Calculated properties

Crystal  System  Theory  Length of the new Si-H bond in the product [Å]
Si(100)(2×1)-H, one H atop each dimer atom  etch step (*Si)2SiH2 + H(g) → (*Si)SiH3 + *Si• (H• breaking the Si-Si back bond; once the site has reacted with 1 H2), in-plane supercell area: 1.18 nm2  r2SCAN+rVV10  1.49